Computed values

IrGe4 in C2/c
functional: r2SCAN+SOC
density of states within about 0.4 eV of the Fermi energy: 0.306 states/eV per atom

aragonite (calcium carbonate), (001) surface, thickness t = 11.9 Å
functional: r2SCAN
ionization potential (IP): 5.28 eV